DFT results

crystal, symmetry, method, lightness in the CIE L*a*b* color space, CIE a*, b* coordinate in CIELAB colour space, "CIE 1976 a,b chroma"
Ho2NiSn6, Cmmm, r2SCAN, 80, 2, 4, 4
Ir6 Mo1 Ti1, "P4/mmm, tetragonal", r2SCAN, 85, 0.00, -1, 1
Au1 Ge2 Pd8, "Immm, orthorhombic", r2SCAN, 82, 2, 5, 5
La2 Pd3 Pt1 Si4, "P-4m2, tetragonal", r2SCAN, 73, 3, 1, 3